When interstitial H in amorphous In-Ga-Zn oxide (In:Ga:Zn = 5:1:3) (168-atom sample no. 5) is calculated with DD-PBE0 + transition-state theory with r2SCAN prefactors (remark: a learned potential made the glass; the activation energy is too high, to judge by measurements), the base-10 logarithm of the defect diffusivity in cm²/s at 100 °C in the +1 charge state is -21.7, the base-10 logarithm of the defect diffusivity in cm²/s at 200 °C in the +1 charge state is -17.1, the base-10 logarithm of the defect diffusivity in cm²/s at 300 °C in the +1 charge state is -14.2 and the base-10 logarithm of the defect diffusivity in cm²/s at 400 °C in the +1 charge state is -12.0.
We ran HISS + transition-state theory with r2SCAN prefactors on interstitial H in amorphous In-Ga-Zn oxide (In:Ga:Zn = 3:1:1) (168-atom sample no. 8) (remark: a learned potential made the glass; the activation energy is too high, to judge by measurements) and found that its base-10 logarithm of the defect diffusivity in cm²/s at 100 °C in the +1 charge state is -20.4, its base-10 logarithm of the defect diffusivity in cm²/s at 200 °C in the +1 charge state is -16.3, its base-10 logarithm of the defect diffusivity in cm²/s at 300 °C in the +1 charge state is -13.5 and its base-10 logarithm of the defect diffusivity in cm²/s at 400 °C in the +1 charge state is -11.6.
We ran r2SCAN + transition-state theory on hydrogen interstitial defect in a-In-Ga-O, In/Ga = 1/1 (N = 180 atoms, sample 8) (remark: a learned potential made the glass; the activation energy is too high, to judge by measurements) and found that its base-10 logarithm of the defect diffusivity in cm²/s at 100 °C in the +1 charge state is -20.0.
We ran DD-PBE0 + transition-state theory with r2SCAN prefactors on interstitial H in amorphous In-Ga oxide (In:Ga = 1:2) (180-atom sample no. 6) (remark: a learned potential made the glass; the activation energy is too high, to judge by measurements) and found that its log10 of the effective defect diffusivity in cm²/s at 100 °C, Fermi level at the conduction band minimum, including trapping at charge -1 is -18.3.
When hydrogen interstitial defect in a-In-W-O, In/W = 14/1 (N = 156 atoms, sample 6) is calculated with HSE06 (relaxed in HSE06) + transition-state theory with r2SCAN prefactors (remark: a learned potential made the glass; the activation energy is too high, to judge by measurements on In-Ga-Zn oxides; the highest saddle's energy is only estimated), the base-10 logarithm of the defect diffusivity in cm²/s at 100 °C in the +1 charge state is -20.9, the base-10 logarithm of the defect diffusivity in cm²/s at 200 °C in the +1 charge state is -16.8, the base-10 logarithm of the defect diffusivity in cm²/s at 300 °C in the +1 charge state is -14.1 and the base-10 logarithm of the defect diffusivity in cm²/s at 400 °C in the +1 charge state is -12.3.
We ran HSE06 (relaxed in HSE06) + transition-state theory with r2SCAN prefactors on H_i in a melt-quenched a-InGaZnO4 model, dT/dt = -270 K/ps during the quench (N = 168 atoms, sample 5) (remark: a learned potential made the glass; the activation energy is too high, to judge by measurements) and found that its log10 of the effective defect diffusivity in cm²/s at 100 °C, Fermi level at the conduction band minimum, including trapping at charge -1 is -14.8, its log10 of the effective defect diffusivity in cm²/s at 200 °C, Fermi level at the conduction band minimum, including trapping at charge -1 is -12.0, its log10 of the effective defect diffusivity in cm²/s at 300 °C, Fermi level at the conduction band minimum, including trapping at charge -1 is -10.1 and its log10 of the effective defect diffusivity in cm²/s at 400 °C, Fermi level at the conduction band minimum, including trapping at charge -1 is -8.9.
When hydrogen interstitial defect in a-In-Ti-O, In/Ti = 5/1 (mean over samples) is calculated with HSE06 + transition-state theory with r2SCAN prefactors (remark: a learned potential made the glass; the activation energy is too high, to judge by measurements on In-Ga-Zn oxides), the base-10 logarithm of the defect diffusivity in cm²/s at 100 °C in the +1 charge state is -18.4, the base-10 logarithm of the defect diffusivity in cm²/s at 200 °C in the +1 charge state is -14.8, the base-10 logarithm of the defect diffusivity in cm²/s at 300 °C in the +1 charge state is -12.4 and the base-10 logarithm of the defect diffusivity in cm²/s at 400 °C in the +1 charge state is -10.7.
We ran r2SCAN + transition-state theory on interstitial H in amorphous Sn-Zn oxide (Sn:Zn = 1:2) (mean over samples) (remark: a learned potential made the glass; the activation energy is too high, to judge by measurements on In-Ga-Zn oxides) and found that its log10 of the effective defect diffusivity in cm²/s at 100 °C, Fermi level at the conduction band minimum, including trapping at charge -1 is -15.8, its log10 of the effective defect diffusivity in cm²/s at 200 °C, Fermi level at the conduction band minimum, including trapping at charge -1 is -12.8, its log10 of the effective defect diffusivity in cm²/s at 300 °C, Fermi level at the conduction band minimum, including trapping at charge -1 is -10.9 and its log10 of the effective defect diffusivity in cm²/s at 400 °C, Fermi level at the conduction band minimum, including trapping at charge -1 is -9.5.
When interstitial H in amorphous In2O3 (in cells of 150 atoms) (150-atom sample no. 6) is calculated with r2SCAN + transition-state theory (remark: a learned potential made the glass; the activation energy is too high, to judge by measurements on In-Ga-Zn oxides), the base-10 logarithm of the defect diffusivity in cm²/s at 100 °C in the +1 charge state is -20.3, the base-10 logarithm of the defect diffusivity in cm²/s at 200 °C in the +1 charge state is -16.2, the base-10 logarithm of the defect diffusivity in cm²/s at 300 °C in the +1 charge state is -13.5 and the base-10 logarithm of the defect diffusivity in cm²/s at 400 °C in the +1 charge state is -11.6.
When oxygen vacancy in amorphous indium–gallium–zinc oxide (In:Ga:Zn atomic ratio 2:1:2) (N = 161 atoms, sample 1) is calculated with r2SCAN + transition-state theory (remark: a learned potential made the glass; not checked against measurements; corrected for the glass's own relaxation), the base-10 logarithm of the defect diffusivity in cm²/s at 100 °C in the +2 charge state is -20.0 and the base-10 logarithm of the defect diffusivity in cm²/s at 200 °C in the +2 charge state is -15.7.
We ran r2SCAN + transition-state theory on oxygen vacancy in amorphous indium–gallium–zinc oxide (In:Ga:Zn atomic ratio 1:2:1) (N = 171 atoms, sample 8) (remark: a learned potential made the glass; not checked against measurements; corrected for the glass's own relaxation) and found that its log10 of the effective defect diffusivity in cm²/s at 100 °C, Fermi level at the conduction band minimum, including trapping at charge 0 is -20.8, its log10 of the effective defect diffusivity in cm²/s at 200 °C, Fermi level at the conduction band minimum, including trapping at charge 0 is -16.7, its log10 of the effective defect diffusivity in cm²/s at 300 °C, Fermi level at the conduction band minimum, including trapping at charge 0 is -14.0 and its log10 of the effective defect diffusivity in cm²/s at 400 °C, Fermi level at the conduction band minimum, including trapping at charge 0 is -12.1.
When H at an interstitial site in amorphous In-W-Zn oxide (In:W:Zn = 3:1:2 at. ratio) (N = 155 atoms, sample 3) is calculated with DD-PBE0 + transition-state theory with r2SCAN prefactors (remark: a learned potential made the glass; the activation energy is too high, to judge by measurements on In-Ga-Zn oxides), the log10 of the effective defect diffusivity in cm²/s at 100 °C, Fermi level at the conduction band minimum, including trapping at charge -1 is -24.1, the log10 of the effective defect diffusivity in cm²/s at 200 °C, Fermi level at the conduction band minimum, including trapping at charge -1 is -19.2, the log10 of the effective defect diffusivity in cm²/s at 300 °C, Fermi level at the conduction band minimum, including trapping at charge -1 is -16.0 and the log10 of the effective defect diffusivity in cm²/s at 400 °C, Fermi level at the conduction band minimum, including trapping at charge -1 is -13.7.
When hydrogen interstitial defect in a-Sn-Zn-O, Sn/Zn = 1/1 (N = 155 atoms, sample 6) is calculated with HISS + transition-state theory with r2SCAN prefactors (remark: a learned potential made the glass; the activation energy is too high, to judge by measurements on In-Ga-Zn oxides), the base-10 logarithm of the defect diffusivity in cm²/s at 100 °C in the +1 charge state is -17.9, the base-10 logarithm of the defect diffusivity in cm²/s at 200 °C in the +1 charge state is -14.3, the base-10 logarithm of the defect diffusivity in cm²/s at 300 °C in the +1 charge state is -12.0 and the base-10 logarithm of the defect diffusivity in cm²/s at 400 °C in the +1 charge state is -10.4.
We ran HSE06 + transition-state theory with r2SCAN prefactors on V_O in a-In-Zn-O (In:Zn = 1:2) (N = 156 atoms, sample 5) (remark: a learned potential made the glass; not checked against measurements; corrected for the glass's own relaxation) and found that its log10 of the effective defect diffusivity in cm²/s at 200 °C, Fermi level at the conduction band minimum, including trapping at charge 0 is -15.7 and its log10 of the effective defect diffusivity in cm²/s at 400 °C, Fermi level at the conduction band minimum, including trapping at charge 0 is -11.0.
We ran HISS + transition-state theory with r2SCAN prefactors on interstitial H in amorphous In-Ga-Zn oxide (In:Ga:Zn = 2:3:1) (174-atom sample no. 2) (remark: a learned potential made the glass; the activation energy is too high, to judge by measurements) and found that its base-10 logarithm of the defect diffusivity in cm²/s at 100 °C in the +1 charge state is -21.4 and its base-10 logarithm of the defect diffusivity in cm²/s at 200 °C in the +1 charge state is -17.3.
We ran HSE06 + transition-state theory with r2SCAN prefactors on hydrogen interstitial defect in a-Ga-Zn-O, Ga/Zn = 1/2 (N = 156 atoms, sample 6) (remark: a learned potential made the glass; the activation energy is too high, to judge by measurements) and found that its log10 of the effective defect diffusivity in cm²/s at 100 °C, Fermi level at the conduction band minimum, including trapping at charge -1 is -15.2, its log10 of the effective defect diffusivity in cm²/s at 200 °C, Fermi level at the conduction band minimum, including trapping at charge -1 is -12.3, its log10 of the effective defect diffusivity in cm²/s at 300 °C, Fermi level at the conduction band minimum, including trapping at charge -1 is -10.4 and its log10 of the effective defect diffusivity in cm²/s at 400 °C, Fermi level at the conduction band minimum, including trapping at charge -1 is -9.1.
When H at an interstitial site in amorphous In-Si-Zn oxide (In:Si:Zn = 3:1:2 at. ratio) (N = 145 atoms, sample 3) is calculated with HSE06 (relaxed in HSE06) + transition-state theory with r2SCAN prefactors (remark: a learned potential made the glass; the activation energy is too high, to judge by measurements on In-Ga-Zn oxides), the base-10 logarithm of the defect diffusivity in cm²/s at 100 °C in the +1 charge state is -17.1, the base-10 logarithm of the defect diffusivity in cm²/s at 200 °C in the +1 charge state is -13.9, the base-10 logarithm of the defect diffusivity in cm²/s at 300 °C in the +1 charge state is -11.8 and the base-10 logarithm of the defect diffusivity in cm²/s at 400 °C in the +1 charge state is -10.3.
When interstitial H in amorphous In-Zn oxide (In:Zn = 2:1) (168-atom sample no. 8) is calculated with DD-PBE0 + transition-state theory with r2SCAN prefactors (remark: a learned potential made the glass; the activation energy is too high, to judge by measurements; corrected for the glass's own relaxation), the base-10 logarithm of the defect diffusivity in cm²/s at 100 °C in the +1 charge state is -17.0, the base-10 logarithm of the defect diffusivity in cm²/s at 200 °C in the +1 charge state is -13.6, the base-10 logarithm of the defect diffusivity in cm²/s at 300 °C in the +1 charge state is -11.4 and the base-10 logarithm of the defect diffusivity in cm²/s at 400 °C in the +1 charge state is -9.9.